First-principles data

| Crystal | Symmetry | System | Functional | Remark | Result |
|---|---|---|---|---|---|
| monolayer boron phosphide on a polar monolayer of α-In2Se3-type Ga2S3 | - | 2×2 on √3×√3 cells, rotated by 30°, the polar layer strained to fit, the polar layer's dipole away from boron phosphide, which lies on its sixfold side | rev-vdW-DF2 | not checked against measurements; rough, as the gap is nearly or fully closed | valence-band maximum (VBM) vs. vacuum above the slab -5.355 eV; energy of the conduction band bottom with the top-side vacuum level set to zero -5.335 eV |
| gas-phase dissociative ionization e⁻ + Si(NH2)(NMe2)2 → Si(NMe2)2⁺ + NH2 + 2 e⁻ | - | - | CCSD(T)//ωB97X-D3(BJ) | not checked against measurements | thermodynamic threshold energy at 0 K 9.98 eV |
| In-Ga-Zn oxide (amorphous, 1:1:2 metal atomic ratio) | - | O atom (bonded to 3 In and 1 Ga; 3.69 Å from the defect) at interstitial H (charge -1; as H on metal; nearest metals Ga at 1.7 Å, Zn at 2.2 Å, In at 2.2 Å, Zn at 2.8 Å and In at 3.1 Å) | LAK on r2SCAN geometries | such values missed their lab check; a learned potential made the glass; usually not the lowest form at this charge | nuclear quadrupole coupling constant C_Q of ¹⁷O 1.53 MHz |
| gaseous MoOCl(OH) | - | name: chloro(hydroxo)oxomolybdenum | binary-encounter-Bethe (BEB) theory on G0W0 levels//ωB97X-D3(BJ) | not checked against measurements | electron-impact total ionization cross section (TICS) at 10 eV 0.0852 Å²; electron-impact total ionization cross section (TICS) at 12 eV 0.371 Å²; electron-impact total ionization cross section (TICS) at 15 eV 1.73 Å²; electron-impact total ionization cross section (TICS) at 20 eV 4.39 Å²; electron-impact total ionization cross section (TICS) at 30 eV 7.94 Å²; electron-impact total ionization cross section (TICS) at 50 eV 10.9 Å² |
| a-GaZnO (Ga:Zn = 2:1) | - | Ga atom (bonded to 4 O; 3.47 Å from the defect) at interstitial H (charge +1; as a hydroxyl; nearest metals Ga at 2.4 Å, Zn at 2.5 Å, Ga at 2.6 Å, Ga at 3.0 Å and Ga at 3.1 Å) | HSE06 on r2SCAN geometries | such values missed their lab check; a learned potential made the glass | nuclear quadrupole coupling constant C_Q of ⁷¹Ga -16.5 MHz |
| ZrSiO₄ | I4₁/amd, No. 141 | Va_Zr, M_tot = 0 μ_B at q = 0, M_tot = 1 μ_B at q = -1, metastable state at q = -1 | HISS | one charge is never the lowest (negative U) | ΔQ in the one-dimensional configuration coordinate diagram (0/-1) 4.90 amu^½ Å; maximum ionic displacement between the 0 and -1 charge states 0.61 Å |
| wurtzite GaN | P63mc | S on N's site next to a vacancy of Ga, charge -1, spin 1/2, about C1 symmetry, nucleus: N with 3 Ga at 1.93 to 1.94 Å, with the most spin | r2SCAN on HSE06 geometries | - | quadrupolar coupling constant C_Q for nitrogen-14 3.80 MHz; N↑ − N↓ in the atom's Voronoi cell 0.815 electrons |
| RuAl | Pm3̄m, No. 221 | atomic C_ads on the (110) face, (5 4 1̄) stepped surface, unreconstructed, step direction [11̄1], terrace width 10.9 Å, one C every 10.3 Å along the step, C at the step bonding to 1 edge Ru, 1 terrace Ru, 1 Ru at the step base and 1 Al at the step base | RPBE on rescaled PBEsol geometries | not checked against measurements | energy relative to the most stable terrace site -0.57 eV |
| zircon-type HfSiO₄ | - | B_Si–P_Si center, q = +1, S = 1/2, approximate Cs symmetry | r2SCAN on HSE06 geometries | - | total spin population on the B atoms -0.02 electrons; total spin population on the Hf atoms -0.02 electrons; total spin population on the O atoms 1.04 electrons; total spin population on the P atoms 0.00 electrons; total spin population on the Si atoms 0.00 electrons |
| HF₂⁻-mediated cleavage of the Si–N bond in the Si-rich SiN_x cluster Si(SiH₃)₃–NHSiH₃ in aqueous solution | - | associative attack at 1 molar etchant, with 3 more water molecules included explicitly | r2SCAN-D4/SMD//B3LYP-D4 | this method missed its lab check; ωB97M-V's Si-N barriers are far below those from measured etch rates | Gibbs energy of activation at 25 °C taken as the largest increase from the reactants or any preceding minimum 45.8 kJ/mol; log10 of the reaction rate per bond in 1/s from the Eyring equation at 25 °C with 1 M etchant 4.8 |
| the reaction Al(CH3)3* + WBr5* → Al(CH3)3Br* + WBr4* on W(110) | - | - | RPBE//rev-vdW-DF2 | only an estimate, as no saddle converged; the top lies below the separated reactants or products | activation energy relative to the separately adsorbed reactants -0.21 eV |
| alpha-quartz SiO₂ | P3₂21, No. 154 | Ga_Si–Zr_Si center, M_tot = 2 μ_B at q = +1, M_tot = 1 μ_B at q = 0, metastable state at q = +1 | HISS | the same atoms are lower as another defect; such values missed their lab check | 1D effective phonon energy ħΩ, charge +1, +1/0 CCD 26 meV; relaxation energy in charge state 0, from the equilibrium geometry of charge state +1 1.57 eV; S (q = 0, from the q = +1 geometry) 41; 1D effective phonon energy ħΩ, charge 0, +1/0 CCD 32 meV; FWHM at 0 K of the luminescence from electron capture by a centre of charge +1 0.63 eV |